Computed values

With ωB97M-V//ωB97X-D3(BJ), we obtain for gaseous AlH2(CF3) (name: dihydrido(trifluoromethyl)aluminium) an energy change of the cation on relaxation from the neutral geometry (with rearrangement) of -1.65 eV and an E(anion, optimized) − E(anion, neutral geometry) of -0.37 eV.

With ωB97M-V//ωB97X-D3(BJ), we obtain for gaseous Sn(OH)(Me-amd) (name: (N,N'-dimethylacetamidinato)(hydroxo)tin) a ΔE_relax (cation, neutral geometry → cation geometry) of -0.46 eV.

With ωB97M-V//ωB97X-D3(BJ), we obtain for gaseous AlH (name: aluminium monohydride) a ΔE_relax (cation, neutral geometry → cation geometry) of 0.00 eV.

With ωB97M-V//ωB97X-D3(BJ), we obtain for gaseous InH2(SiMe3) (name: dihydrido(trimethylsilyl)indium) an energy of the optimised cation (weakly bound fragments) relative to the cation at the neutral geometry of -1.92 eV and an E(anion, optimized) − E(anion, neutral geometry) of -0.21 eV.

Calculations on gaseous Si(CH2tBu)Cl3 (name: trichloro(neopentyl)silane) with ωB97M-V//ωB97X-D3(BJ) yield a ΔE_relax (cation, neutral geometry → cation geometry) of -0.79 eV.

Calculations on gaseous HCS (name: thioformyl radical) with ωB97M-V//ωB97X-D3(BJ) yield a ΔE_relax (cation, neutral geometry → cation geometry) of -0.92 eV and an E(anion, optimized) − E(anion, neutral geometry) of -0.58 eV.

Calculations on gaseous SiCpMe3 (name: (cyclopentadienyl)trimethylsilane) with ωB97M-V//ωB97X-D3(BJ) yield a ΔE_relax (cation, neutral geometry → cation geometry) of -0.37 eV.

Calculations on gaseous Ga(OAc)2 (name: bis(acetato)gallium) with ωB97M-V//ωB97X-D3(BJ) yield a ΔE_relax (cation, neutral geometry → cation geometry) of -1.70 eV and an anion energy change on relaxation from the neutral geometry (with rearrangement) of -1.07 eV.

Calculations on gaseous InCl3(py) (name: trichloro(pyridine)indium) with ωB97M-V//ωB97X-D3(BJ) yield a ΔE_relax (cation, neutral geometry → cation geometry) of -1.06 eV and an E(anion, optimized) − E(anion, neutral geometry) of -0.43 eV.

With ωB97M-V//ωB97X-D3(BJ), we obtain for gaseous MoOBr (name: bromooxomolybdenum) a ΔE_relax (cation, neutral geometry → cation geometry) of -0.19 eV.

With ωB97M-V//ωB97X-D3(BJ), we obtain for gaseous GeFI (name: fluoroiodogermylene) a ΔE_relax (cation, neutral geometry → cation geometry) of -0.35 eV and an E(anion, optimized) − E(anion, neutral geometry) of -0.25 eV.

Calculations on gaseous Ru(NH2)2 (name: diamidoruthenium) with ωB97M-V//ωB97X-D3(BJ) (remark: a ground state's spin is unsure) yield a ΔE_relax (cation, neutral geometry → cation geometry) of -0.23 eV.

With ωB97M-V//ωB97X-D3(BJ), we obtain for gaseous Si(CF3)Cl3 (name: trichloro(trifluoromethyl)silane) a ΔE_relax (cation, neutral geometry → cation geometry) of -1.17 eV.

With ωB97M-V//ωB97X-D3(BJ), we obtain for gaseous GaOCl (name: chlorooxogallium) a ΔE_relax (cation, neutral geometry → cation geometry) of -0.24 eV and an E(anion, optimized) − E(anion, neutral geometry) of -1.05 eV.

Calculations on gaseous Rh(MeCp)(CO) (name: carbonyl(methylcyclopentadienyl)rhodium) with ωB97M-V//ωB97X-D3(BJ) (remark: a ground state's spin is unsure) yield a ΔE_relax (cation, neutral geometry → cation geometry) of -0.27 eV and an E(anion, optimized) − E(anion, neutral geometry) of -0.31 eV.

Calculations on gaseous WOF4 (name: tetrafluorooxotungsten) with ωB97M-V//ωB97X-D3(BJ) yield a ΔE_relax (cation, neutral geometry → cation geometry) of -1.26 eV and an E(anion, optimized) − E(anion, neutral geometry) of -0.50 eV.